## Nb₁₄VSn in #123, tantalum at the niobium position (Ta_Nb) (site 3 of 5), 1/28 substitution
r²SCAN results
substitution energy: 0.1 eV

## Na₂BiSbO₄ in #5, chlorine at the oxygen position (Cl_O) (3-fold site), 1/16 substitution
HSE06 results
remark: doubtful: it includes the strain energy of another functional's geometry
substitution energy: 1.8 eV

## TlSnGaF₆ in #143, lead at the tin position (Pb_Sn), 1/6 substitution
r2SCAN+rVV10 results
remark: doubtful: it includes the strain energy of another functional's geometry
substitution energy: -0.7 eV

## ScZr₂PdCu₂Al₃ in #38, cadmium at the palladium position (Cd_Pd), 1/4 substitution
HSE06 results
remark: doubtful: it includes the strain energy of another functional's geometry
substitution energy: 2.6 eV